Calculated properties

Calculations on an O atom (neighbours Ga at 1.80 Å (which has 4 O), Ga at 1.83 Å (4 O), In at 2.17 Å (6 O)) in amorphous InGaZnO4 of low density (5.53 g/cm³) (defect-free, quenched sample 7, 1 eV broadening, energy scale calibrated to ZnO's measured peak) with r2SCAN with a full core hole (remark: such values missed their lab check; a learned potential made the glass) yield an O K-edge onset energy (σ = 0.25 Mb) of 532.61 eV, a centroid energy of the O K-edge absorption spectrum between 528 and 548 eV of 538.92 eV, an O K-edge XAS peak position (1st of 3 peaks) of 534.3 eV, an energy of the 2nd of 3 peaks in the O K-edge XANES of 537.1 eV and an oxygen K-edge NEXAFS peak position (3rd peak out of 3) of 546.8 eV. Calculations on an O atom (neighbours Ga at 1.83 Å (which has 4 O), Ga at 1.89 Å (4 O), In at 2.20 Å (5 O)) in amorphous multicomponent oxide with In, Ga and Zn cations in a mole ratio of 1:4:1 (no defects, quench #3, broadening = 1 eV, energy calibrated to expt. ZnO peak) with LAK with a full core hole on r2SCAN geometries (remark: such values missed their lab check; a learned potential made the glass) yield an O K-edge onset energy (σ = 0.25 Mb) of 532.46 eV, a centroid energy of the O K-edge absorption spectrum between 528 and 548 eV of 538.43 eV, an O K-edge XAS peak position (1st of 4 peaks) of 533.8 eV, an energy of the 2nd of 4 peaks in the O K-edge XANES of 536.3 eV, an oxygen K-edge NEXAFS peak position (3rd peak out of 4) of 539.3 eV and an O K-edge XAS peak position (4th of 4 peaks) of 545.5 eV.